Simulation summary

Formula & Space group & Method & Atomic volume [Å3/atom] \\
\hline
orthorhombic O$_{4}$SiSn & P2$_{1}$2$_{1}$2 & rigid-ion Morse (force field) & 10.1 \\
hexagonal C$_{2}$NbSi & P6$_{3}$mc & DFT (LDA) & 11.9 \\
monoclinic Al$_{5}$InN$_{6}$ & C2/m & LAK & 9.1 \\
Li4InGa3Se8 & R3m & MACE-MPA-0+D3(BJ) (machine-learned potential) & 23.5 \\